At the MS2 level, ZrTeSe4 (C2/m) shows an effective mass of electrons of 0.15 m₀.

According to DFT (PBEsol), thallium hexachlorostannate (Tl2SnCl6) (Fm-3m, No. 225) ((001)-plane biaxial strain: +0.75%) has an effective mass of electrons of 0.42 m₀.

At the r2SCAN meta-GGA level, Cs3MoO3H3 (R3) (+2% uniaxial strain along [1-100], other dimensions held) shows an effective mass of electrons of 1.17 m₀.

According to GLLB-SC, PbIn2SnO6 (R-3) (at 3 GPa) has an effective mass of electrons of 0.34 m₀.

According to HSE06+D3(BJ), C5H6N2O5 (P-1) (at 2 GPa) (remark: doubtful) has an effective mass of electrons of 4.78 m₀.

At the HSE06 hybrid DFT level, ThZrTiO6 (Cm, No. 8) (-1.6% strain applied along the [100] axis) (remark: doubtful) shows an effective mass of electrons of 2.76 m₀.

At the MS1 level, ferroelectric orthorhombic zirconium(IV) oxide (remark: doubtful) shows an effective mass of electrons of 2.02 m₀.

According to optB88-vdW, ordered Mg0.25Cd0.75S0.625Se0.375 (P3m1, No. 156) has an effective mass of electrons of 0.13 m₀.

At the rVV10 level, fcc argon (Fm-3m, No. 225) (under an applied pressure of 6 GPa) shows an effective mass of electrons of 0.45 m₀. In the lab, Ar (solid, Fm-3m) at ambient pressure shows an electron mass of 0.5 m_e (from Wannier series of Xe impurity, impurity exciton spectra).

According to DFT (PBEsol), AgZnGaS3 (Cm) (-2% biaxial strain in the (001) plane) has an effective mass of electrons of 0.15 m₀.

At the r²SCAN+D3(BJ) level, BaP2O4H4 (Ccce, No. 68) (-0.5% strain applied along the [001] axis) shows an effective mass of electrons of 0.72 m₀.

According to LAK, γ-lead tetragermanate (+3.6% strain along [100], no Poisson relaxation) (remark: doubtful) has an effective mass of electrons of 1.89 m₀.

At the rVV10 level, C4H11NO2 (P21/c, No. 14) shows an effective mass of electrons of 1.15 m₀.

At the r2SCAN meta-GGA level, tetragonal silicon(IV) sulfide (I-42d, No. 122) (under an applied pressure of 6 GPa) shows an effective mass of electrons of 0.40 m₀.

At the DFT (PBEsol) level, Sc2C3N6 (R-3c, No. 167) (under an applied pressure of 5 GPa) shows an effective mass of electrons of 1.61 m₀.

According to DFT (PBEsol), ordered Sc0.375Ga0.125Al0.5N (Cm, No. 8) ((010)-plane biaxial strain: +1%) has an effective mass of electrons of 0.34 m₀.

At the r2SCAN meta-GGA level, Te2O2SeS (Pm, No. 6) ((001)-plane biaxial strain: +2%) shows an effective mass of electrons of 0.28 m₀.

At the r²SCAN+D3(BJ) level, CBr4N2S3 (Pna21) (at 3 GPa) shows an effective mass of electrons of 3.33 m₀.

According to BLYP, NaBaTiBiO6 (F-43m, No. 216) has an effective mass of electrons of 0.35 m₀.

According to r²SCAN+D3(BJ), C8H9IN2O3 (P-1) (remark: doubtful) has an effective mass of electrons of 3.24 m₀.

According to EV93, C22H8S6 (P-1, No. 2) (under an applied pressure of 1 GPa) (remark: doubtful) has an effective mass of electrons of 8.74 m₀.

According to r²SCAN+D4, CsAuZnSe2 (Cmme, No. 67) (remark: doubtful) has an effective mass of electrons of 0.35 m₀.

According to r2SCAN meta-GGA, BaAgPTe4 (I-4) has an effective mass of electrons of 1.02 m₀.

According to HSE06+D3(BJ), C10H12N2 (P21/c, No. 14) has an effective mass of electrons of 1.36 m₀.

At the DFT-LDA level, Al2GeSe (I-42d, No. 122) ((001)-plane biaxial strain: -2.4%) shows an effective mass of electrons of 0.33 m₀.

At the DFT (PBEsol) level, ordered Cd0.5Mg0.375Zn0.125S0.25Te0.75 (Cm, No. 8) shows an effective mass of electrons of 0.12 m₀.

According to r²SCAN+D4, C14H4Te12 (P21, No. 4) (remark: doubtful) has an effective mass of electrons of 5.41 m₀.

According to r²SCAN+D3(BJ), InSbS3 (P3m1, No. 156) has an effective mass of electrons of 0.26 m₀.

According to optB88-vdW, BaSr2CdTe4 (P2/m) has an effective mass of electrons of 0.12 m₀.

According to GLLB-SC, Cs3TaSe4 (I-42m, No. 121) has an effective mass of electrons of 1.39 m₀.

According to DFT (PBEsol), CsGeTaS5 (P-1, No. 2) (under an applied pressure of 2 GPa) (remark: doubtful) has an effective mass of electrons of 0.31 m₀.

According to DFT-LDA, ordered In0.6Sc0.4N (C2/m, No. 12) (+3% strain along [001], no Poisson relaxation) has an effective mass of electrons of 0.16 m₀.